Simulation summary

| crystal | case | theory | remark | result |
|---|---|---|---|---|
| Ga-Zn-O in the amorphous phase (Ga:Zn at. ratio 1:1) | Zn atom (bonded to 3 O; to 4 O without the defect; 2.41 Å from the defect) at an O vacancy holding one H (charge +1; as H on metal; the missing O was bonded to 2 Ga and 2 Zn; nearest metals Ga at 1.8 Å, Ga at 2.1 Å, Zn at 2.4 Å, Zn at 2.4 Å and Zn at 3.5 Å) | LAK on r2SCAN geometries | such values missed their lab check; a learned potential made the glass | C_Q(⁶⁷Zn) 54.1 MHz |
| In-Zn-O in the amorphous phase (In:Zn at. ratio 1:2) | Zn atom (bonded to 4 O; 3.58 Å from the defect) at an O vacancy holding one H (charge +1; as H on metal; the missing O was bonded to 2 In and 2 Zn; nearest metals Zn at 1.9 Å, In at 2.3 Å, Zn at 2.6 Å, In at 2.7 Å and Zn at 3.1 Å) | r2SCAN | such values missed their lab check; a learned potential made the glass | C_Q(⁶⁷Zn) 25.4 MHz; electric field gradient asymmetry parameter 0.54 |
| amorphous Ga-Zn oxide (Ga:Zn = 1:2) | Zn atom (bonded to 4 O; 3.79 Å from the defect) at an O vacancy holding two H (charge 0; as two H on metals; the missing O was bonded to 2 Ga and 1 Zn; nearest metals Zn at 1.7 Å, Ga at 2.3 Å, Ga at 2.3 Å, Zn at 3.4 Å and Ga at 3.4 Å) | HSE06 on r2SCAN geometries | such values missed their lab check; a learned potential made the glass | C_Q(⁶⁷Zn) 32.5 MHz |
| In-Ga-Zn oxide (amorphous, 1:3:6 metal atomic ratio) | Zn atom (bonded to 5 O at 1.98 to 2.19 Å), melt-quench model no. 5, without defects | LAK on r2SCAN geometries | such values missed their lab check; a learned potential made the glass | C_Q(⁶⁷Zn) 10.0 MHz |
| In-Ga-Zn oxide (amorphous, 1:1:4 metal atomic ratio) | Zn atom (bonded to 4 O; 3.60 Å from the defect) at an O vacancy holding two H (charge +2; as one H on metal and a hydroxyl; the missing O was bonded to 1 In, 1 Ga and 2 Zn; nearest metals Ga at 1.9 Å, Zn at 2.0 Å, In at 2.6 Å, Ga at 3.3 Å and Zn at 3.5 Å) | LAK on r2SCAN geometries | such values missed their lab check; a learned potential made the glass; the structure isn't a minimum in HSE06 | C_Q(⁶⁷Zn) -28.7 MHz |
| Ga-Zn-O in the amorphous phase (Ga:Zn at. ratio 1:5) | Zn atom (bonded to 4 O at 1.93 to 2.01 Å), melt-quench model no. 5, without defects | r2SCAN with semicore states | such values missed their lab check; a learned potential made the glass | C_Q(⁶⁷Zn) 20.0 MHz |
| In-Ga-Zn oxide (amorphous, 2:1:3 metal atomic ratio) | Zn atom (bonded to 4 O at 1.92 to 2.03 Å), melt-quench model no. 5, without defects | r2SCAN with semicore states | such values missed their lab check; a learned potential made the glass | C_Q(⁶⁷Zn) 25.0 MHz |
| In-Zn-O in the amorphous phase (In:Zn at. ratio 1:5) | Zn atom (bonded to 4 O at 1.91 to 2.06 Å), melt-quench model no. 5, without defects | r2SCAN with semicore states | such values missed their lab check; a learned potential made the glass | C_Q(⁶⁷Zn) 16.3 MHz |
| In-Ga-Zn oxide (amorphous, 1:1:2 metal atomic ratio) | Zn atom (bonded to 4 O; 3.60 Å from the defect) at an O vacancy (charge +2; the missing O was bonded to 1 Ga and 3 Zn; nearest metals Zn at 2.1 Å, Zn at 2.3 Å, Ga at 2.9 Å, Zn at 2.9 Å and Zn at 3.4 Å) | HSE06 on r2SCAN geometries | such values missed their lab check; a learned potential made the glass | C_Q(⁶⁷Zn) 24.9 MHz |
| amorphous In-Zn oxide (In:Zn = 1:3) | Zn atom (bonded to 4 O at 1.89 to 2.04 Å), defect-free, quenched sample 6 | r2SCAN with semicore states | such values missed their lab check; a learned potential made the glass | C_Q(⁶⁷Zn) 23.9 MHz |
| In-Ga-Zn oxide (amorphous, 1:3:2 metal atomic ratio) | Zn atom (bonded to 5 O; 2.88 Å from the defect) at interstitial H (charge +1; as a hydroxyl; nearest metals Zn at 2.3 Å, In at 2.6 Å, Ga at 2.8 Å, Zn at 2.9 Å and Ga at 2.9 Å) | HSE06 on r2SCAN geometries | such values missed their lab check; a learned potential made the glass; includes a lasting rearrangement of the glass | C_Q(⁶⁷Zn) -27.9 MHz |
| amorphous In-Ga-Zn oxide (In:Ga:Zn = 5:1:6) | Zn atom (bonded to 4 O; 3.76 Å from the defect) at interstitial H (charge -1; as H on metal; nearest metals Zn at 1.7 Å, In at 1.9 Å, Zn at 2.2 Å, Zn at 3.3 Å and Zn at 3.3 Å) | LAK on r2SCAN geometries | such values missed their lab check; a learned potential made the glass; usually not the lowest form at this charge | C_Q(⁶⁷Zn) 14.8 MHz |
| Ga-Zn-O in the amorphous phase (Ga:Zn at. ratio 2:1) | Zn atom (bonded to 4 O; 3.44 Å from the defect) at interstitial H (charge -1; as H on metal; nearest metals Ga at 1.7 Å, Zn at 1.8 Å, Ga at 2.2 Å, Zn at 3.0 Å and Ga at 3.1 Å) | r2SCAN | such values missed their lab check; a learned potential made the glass; usually not the lowest form at this charge | C_Q(⁶⁷Zn) 27.4 MHz; electric field gradient asymmetry parameter 0.54 |
| In-Zn-O in the amorphous phase (In:Zn at. ratio 1:1) | Zn atom (bonded to 4 O; 3.33 Å from the defect) at an O vacancy with one H 2.0 Å away (charge -1; as H on metal; the missing O was bonded to 3 In and 1 Zn; the metals nearest to the vacant site are Zn at 1.5 Å, In at 2.0 Å, In at 2.3 Å, In at 2.8 Å and In at 3.0 Å) | r2SCAN | such values missed their lab check; a learned potential made the glass; it may ionize in a larger cell; metals trap two of the electrons, and in HSE06 such forms are almost never as stable as charge +1 | C_Q(⁶⁷Zn) -16.9 MHz; electric field gradient asymmetry parameter 0.87 |
| amorphous InGaZnO4 with a low mass density of 5.24 g cm⁻³ | Zn atom (bonded to 4 O; 3.95 Å from the defect) at interstitial H (charge +1; as a hydroxyl; nearest metals Zn at 2.5 Å, Zn at 2.6 Å, Ga at 3.3 Å, Zn at 3.4 Å and In at 3.4 Å) | LAK on r2SCAN geometries | such values missed their lab check; a learned potential made the glass; includes a lasting rearrangement of the glass | C_Q(⁶⁷Zn) -22.4 MHz |